Calculated properties

Task: estimate the r²SCAN+rVV10 result for PaScBa₂S₆ (P2₁/c).
Answer: hole mass 12° off the ab-plane normal 2.1 m0, hole band mass in a direction inclined at 12° to [100] 3.0 m0 and b-axis hole effective mass 3.5 m0

Task: estimate the r2SCAN result for Bi₂CaO₄ (Cm).
Answer: b-axis hole effective mass 1.0 m0

Q: What does r²SCAN+U give for TiSrCsF₆ (Imma)?
A: The hole eff. mass (a direction) is 26 m0 and the effective hole mass along the crystallographic c axis is 42 m0.

Q: What does r²SCAN+U+rVV10 give for Li2Mn2Br7 (C2/m)?
A: The hole band mass in a direction inclined at 16° to [100] is 0.65 m0, the hole mass 16° off the ab-plane normal is 1.8 m0 and the b-axis hole effective mass is 5.9 m0.

Q: What does r²SCAN+rVV10 give for C₁₁H₁₁BrN₂O₂S (P1̄)?
A: The hole effective mass mh* at 15° to the [11̄0] axis is 1.5 m0, the hole effective mass mh* at 9° to the [110] axis is 5.1 m0 and the hole mass 6° off the ab-plane normal is 11 m0.

Task: estimate the r2SCAN result for ReKRbH₉ (Pnma).
Answer: b-axis hole effective mass 9.6 m0, effective hole mass along the crystallographic c axis 13 m0 and hole eff. mass (a direction) 17 m0

Task: estimate the r²SCAN+rVV10 result for ScCdKCl₆ (P3̄1c).
Answer: in-plane (ab) hole effective mass 6.9 m0 and effective hole mass along the crystallographic c axis 30 m0

Q: What does r²SCAN+U give for MoLiNaCl₆ (P3̄1c)?
A: The in-plane (ab) hole effective mass is 2.6 m0 and the effective hole mass along the crystallographic c axis is 3.2 m0.

Task: estimate the r2SCAN result for BeZnSn2As4 (I-42m).
Answer: in-plane (ab) hole effective mass 0.30 m0 and effective hole mass along the crystallographic c axis 0.35 m0

Task: estimate the r²SCAN+rVV10 result for Ti₂At₃Cl₃ (P6̄2m).
Answer: in-plane (ab) hole effective mass 6.5 m0 and effective hole mass along the crystallographic c axis 0.61 m0

Task: estimate the r²SCAN+rVV10 result for PBr₇ (tetrabromophosphonium tribromide) (Pnma).
Answer: b-axis hole effective mass 5.5 m0, effective hole mass along the crystallographic c axis 8.1 m0 and hole eff. mass (a direction) 10 m0

Task: estimate the r²SCAN+rVV10 result for CdRb₂GeBr₆ (R3̄).
Answer: in-plane (ab) hole effective mass 0.68 m0 and effective hole mass along the crystallographic c axis 0.67 m0

Task: estimate the r²SCAN+rVV10 result for CrPTeS3 (C2/m).
Answer: hole mass 21° off the ab-plane normal 0.58 m0, hole effective mass mh* at 7° to the [101̄] axis 0.99 m0 and b-axis hole effective mass 1.9 m0

Task: estimate the r²SCAN+rVV10 result for TlKCs₂O₃ (C2/m).
Answer: hole mass 3° off the ab-plane normal 3.4 m0, hole band mass in a direction inclined at 3° to [100] 14 m0 and b-axis hole effective mass 31 m0

Q: What does r²SCAN+rVV10 give for C₁₆H₂₀N₂O₈ (P1̄)?
A: The hole effective mass mh* at 25° to the [111] axis is 1.5 m0 and the hole effective mass mh* at 23° to the [11̄1̄] axis is 18 m0.

Q: What does r²SCAN+U give for ZnMn₃P₄O₁₄ (P2₁/c)?
A: The hole effective mass mh* at 17° to the [101] axis is 32 m0 and the b-axis hole effective mass is 41 m0.

Task: estimate the r²SCAN+rVV10 result for C10H6Cu3N16O4 (P21/c).
Answer: hole eff. mass (a direction) 7.3 m0

Q: What does r2SCAN give for Pb₂PO₄I (P2₁/c)?
A: The b-axis hole effective mass is 1.7 m0, the hole effective mass mh* at 15° to the [101̄] axis is 4.2 m0 and the hole effective mass mh* at 11° to the [101] axis is 9.9 m0.

Task: estimate the r²SCAN+rVV10 result for RbMnThS4 (P-1).
Answer: hole mass 18° off the ab-plane normal 4.5 m0, hole effective mass at 21° from the b axis 7.3 m0 and hole band mass in a direction inclined at 25° to [100] 10 m0

Q: What does r²SCAN+rVV10 give for KTl2SeF (P21/m)?
A: The b-axis hole effective mass is 1.2 m0, the effective hole mass along a direction tilted 4° from the normal to the b–c plane is 1.2 m0 and the hole mass 4° off the c-axis is 3.2 m0.

Task: estimate the r²SCAN+U result for MoCrLi₄O₆ (C2).
Answer: b-axis hole effective mass 8.4 m0 and effective hole mass along a direction tilted 20° from the normal to the b–c plane 29 m0

Q: What does r²SCAN+rVV10 give for AlGaCu₂Te₄ (I4̄)?
A: The in-plane (ab) hole effective mass is 0.50 m0 and the effective hole mass along the crystallographic c axis is 0.48 m0.

Q: What does r²SCAN+rVV10 give for PbAg₂SrBr₆ (R3̄)?
A: The in-plane (ab) hole effective mass is 2.4 m0 and the effective hole mass along the crystallographic c axis is 2.9 m0.

Q: What does r²SCAN+rVV10 give for BaGa4Te7 (Pmn21)?
A: The b-axis hole effective mass is 0.31 m0, the hole eff. mass (a direction) is 2.6 m0 and the effective hole mass along the crystallographic c axis is 3.1 m0.